Simulation summary

According to HSE06 on r2SCAN geometries, an O vacancy (charge +1; the missing O was bonded to 1 Ga and 3 Zn; nearest metals Zn at 1.9 Å, Zn at 2.0 Å, Zn at 2.1 Å, Ga at 2.1 Å and Ga at 3.2 Å) in amorphous Ga-Zn oxide (Ga:Zn = 1:1) (remark: not checked against measurements; a learned potential made the glass; this form is never the stable one in HSE06) has an rms width of the whole ESR spectrum from In, Ga and H hyperfine coupling of 3.5 mT, a standard deviation of the full EPR spectrum due to In, Ga and H hyperfine splittings excluding the largest-contributing nucleus of 2.7 mT and a spin participation number divided by the number of atoms in the cell (N ≈ 160) of 0.061.
According to LAK on r2SCAN geometries, an O vacancy (charge +1; the missing O was bonded to 3 In and 1 Zn; nearest metals In at 1.6 Å, In at 2.0 Å, In at 2.8 Å, Zn at 2.8 Å and Zn at 3.3 Å) in amorphous InGaZnO4 of low density (5.24 g/cm³) (remark: not checked against measurements; a learned potential made the glass; this form is never the stable one in HSE06) has an rms width of the whole ESR spectrum from In, Ga and H hyperfine coupling of 230.4 mT, a standard deviation of the full EPR spectrum due to In, Ga and H hyperfine splittings excluding the largest-contributing nucleus of 141.4 mT and a spin participation number divided by the number of atoms in the cell (N ≈ 170) of 0.053.
At the DFT (r2SCAN) level, an O vacancy (charge +1; the missing O was bonded to 1 In and 2 Zn; nearest metals Zn at 1.8 Å, In at 2.0 Å, Zn at 2.3 Å, Zn at 3.4 Å and Zn at 3.5 Å) in amorphous InZnO_x (In/Zn = 1/1) (remark: not checked against measurements; a learned potential made the glass; this form is never the stable one in HSE06) shows an rms width of the whole ESR spectrum from In, Ga and H hyperfine coupling of 314.4 mT, a standard deviation of the full EPR spectrum due to In, Ga and H hyperfine splittings excluding the largest-contributing nucleus of 4.8 mT and a spin participation number divided by the number of atoms in the cell (N ≈ 160) of 0.051.
According to LAK on r2SCAN geometries, an O vacancy holding one H (charge 0; as H on metal; the missing O was bonded to 3 Ga; nearest metals Ga at 1.2 Å, Ga at 1.8 Å, Ga at 2.5 Å, Ga at 3.1 Å and Ga at 3.2 Å) in amorphous form of Ga2O3 (remark: not checked against measurements; a learned potential made the glass; this form is never the stable one in HSE06) has an rms width of the whole ESR spectrum from In, Ga and H hyperfine coupling of 97.0 mT, a standard deviation of the full EPR spectrum due to In, Ga and H hyperfine splittings excluding the largest-contributing nucleus of 14.5 mT and a spin participation number divided by the number of atoms in the cell (N ≈ 180) of 0.034.
According to HSE06 on r2SCAN geometries, interstitial H (charge 0; as H on metal; nearest metals Zn at 1.7 Å, Zn at 1.7 Å, Zn at 2.4 Å, Zn at 2.5 Å and Zn at 2.9 Å) in amorphous InZnO_x (In/Zn = 1/5) (remark: not checked against measurements; a learned potential made the glass; the structure isn't a minimum in HSE06; this form is never the stable one in HSE06) has an rms width of the whole ESR spectrum from In, Ga and H hyperfine coupling of 14.6 mT, a standard deviation of the full EPR spectrum due to In, Ga and H hyperfine splittings excluding the largest-contributing nucleus of 4.7 mT and a spin participation number divided by the number of atoms in the cell (N ≈ 150) of 0.054.
According to LAK on r2SCAN geometries, interstitial H (charge 0; as H on metal; nearest metals Zn at 1.7 Å, In at 2.1 Å, Zn at 3.0 Å, Zn at 3.3 Å and In at 3.4 Å) in amorphous InZnO_x (In/Zn = 2/1) (remark: not checked against measurements; a learned potential made the glass; the structure isn't a minimum in HSE06; this form is never the stable one in HSE06) has an rms width of the whole ESR spectrum from In, Ga and H hyperfine coupling of 25.9 mT, a standard deviation of the full EPR spectrum due to In, Ga and H hyperfine splittings excluding the largest-contributing nucleus of 14.6 mT and a spin participation number divided by the number of atoms in the cell (N ≈ 170) of 0.044.
According to HSE06 on r2SCAN geometries, interstitial H (charge 0; as H on metal; nearest metals Zn at 1.7 Å, Zn at 2.8 Å, Ga at 2.9 Å, In at 3.2 Å and In at 3.3 Å) in amorphous oxide with a metal composition of In:Ga:Zn = 2:1:2 (remark: not checked against measurements; a learned potential made the glass; the structure isn't a minimum in HSE06; this form is never the stable one in HSE06) has an rms width of the whole ESR spectrum from In, Ga and H hyperfine coupling of 19.5 mT, a standard deviation of the full EPR spectrum due to In, Ga and H hyperfine splittings excluding the largest-contributing nucleus of 4.7 mT and a spin participation number divided by the number of atoms in the cell (N ≈ 160) of 0.029.
According to LAK on r2SCAN geometries, an O vacancy (charge +1; the missing O was bonded to 1 Ga and 3 Zn; nearest metals Ga at 1.7 Å, Zn at 1.8 Å, Zn at 2.6 Å, Zn at 2.6 Å and Zn at 3.5 Å) in amorphous Ga-Zn oxide (Ga:Zn = 1:2) (remark: not checked against measurements; a learned potential made the glass; this form is never the stable one in HSE06) has an rms width of the whole ESR spectrum from In, Ga and H hyperfine coupling of 73.8 mT, a standard deviation of the full EPR spectrum due to In, Ga and H hyperfine splittings excluding the largest-contributing nucleus of 2.2 mT and a spin participation number divided by the number of atoms in the cell (N ≈ 160) of 0.043.